| Compound | Symmetry | System | Theory | Result |
|---|---|---|---|---|
| monoclinic GaNi₃Mn₂ | C2/m, monoclinic | - | r²SCAN | E_f -0.35 eV atom⁻¹ |
| full-Heusler TiFe₂Ge | - | - | r²SCAN | shear modulus μ 149 GPa; elastic modulus (E) 369 GPa |
| monoclinic SnInNb | P2/m, monoclinic | non-spin-polarized | r²SCAN | mass density 8.38 g/cm^3; cohesive energy Ec 3.99 eV atom⁻¹; density of states at the Fermi energy 0.725 per eV per atom |
| cubic TaZnN₂ | Fd3̄m, cubic | - | r²SCAN | net magnetization 0.00 μB per atom |
| triclinic Bi₂SiS₅ | P1̄, triclinic | - | r2SCAN+rVV10 | mean atomic volume 24.1 A^3/atom |
| cubic AlO₄N | F4̄3m, cubic | - | G0W0 from r2SCAN | minimum direct gap from r²SCAN-based G₀W₀ 5.02 eV; minimum direct gap minus fundamental gap from G0W0 on top of r2SCAN 0.04 eV |
| orthorhombic Cr₃TeSe₂(010) slab | Cmcm, orthorhombic | - | r2SCAN+rVV10 | E_surf 0.62 J m-2 |
| tetragonal InPd₆NiTe | P4/mmm, tetragonal | double counting: fixed, bands: pbesol, kelvin: 600 | PBEsol+DMFT at 600 K with a fixed double counting | smaller of the magnetic-ion shares of the valence and conduction band edge states in DMFT, taken as 0 when no gap exists or a wide band sets it 0.00 % |
| tetragonal NiMgCa₄Si₂(301) slab | I4/mcm, tetragonal | non-spin-polarized | r²SCAN | work function Φ 2.99 eV |
| InRuO4 | Pnc2 | - | r²SCAN | E_f -1.35 eV atom⁻¹ |
| monoclinic Al₆Pd₃Fe₂Li | C2/m, monoclinic | - | r²SCAN | highest magnetic moment on any atom 1.98 μB; magnetization 0.00 T; abs(P(EF)) 0.00 %; energy gain of the FM state over the most stable alternative spin configuration -82 meV per magnetic atom |
| Ag2HfIrO5 | P42/mcm | - | r²SCAN | net magnetization 0.00 μB per atom |